Simulation summary

At the Boltzmann equation in the hybrid HSE06 level, Sr2La2O5 (Cmce) (temperature: 300) shows a HSE06-BTE ⟨κl⟩ at 300 K of 1.94 W m-1 K-1, a HSE06-BTE phonon thermal conductivity at 300 K, minimised over all directions of 1.68 W m-1 K-1, a max/min LTC anisotropy at 300 K (DFT-HSE06 + BTE) of 1.24, a phonon ⟨Γ/ω⟩ at 300 K (HSE06, BTE) of 5.40 % and a relative weight of the Wigner coherence term in κ_lat at 300 K (BTE with the HSE06 hybrid functional) of 29.06 %.
At the r²SCAN level, Nb2Cr2C3 (R-3m) shows a theoretical density of 6.86 g/cc, a decomposition energy ΔEd (compound minus competing phases) of 41 meV/atom, a cohesive energy per atom of 6.43 eV/atom and a N(EF) of 0.27 per eV per atom.